Calculated properties

AsCeCuN [P4/nmm]; r2SCAN; Wulff shape elongation 1; Wulff shape flatness 1.21; Wulff-shape surface energy Σγ_hkl A_hkl/ΣA_hkl 0.86 J m⁻²; E_form (5 nm NP) -0.907 eV/atom; Wulff crystal sphericity 0.91; relative area of the {001} form in the equilibrium morphology 0.0 %
antiperovskite CMgNi3; r2SCAN (remark: the magnetic order is undecided); largest site-resolved magnetic moment 0.16 μ_B; Js 0.12 T; absolute spin polarisation at the Fermi level 65 %; min(E_non-FM) − EFM 1 meV per magnetic atom
Sr2NiZn [R3m]; r2SCAN+rVV10; theoretical energy band gap 0.0 eV
Co5U [R-3m], without spin polarization; r2SCAN; formation energy from the elements 0.2 eV/atom